| formula | symmetry | theory | result |
|---|---|---|---|
| orthorhombic Pd₈Ge₂As | Immm, orthorhombic | r2SCAN meta-GGA | worst-axis resistivity scaling figure of merit ρ_0 × λ 24.5 ×10⁻¹⁶ Ω m² |
| tetragonal RbTlGa₂F₈ | I4̄, tetragonal | r2SCAN meta-GGA | m_e* (DOS) 1.2 m0; N_c at room temperature 3.4e+19 cm⁻³; splitting between the lowest and second-lowest conduction bands 1.03 eV; hole mass 5.0 m0; valence band DOS mass 11 m0; effective density of states at the valence band edge at room temperature 9.1e+20 cm⁻³ |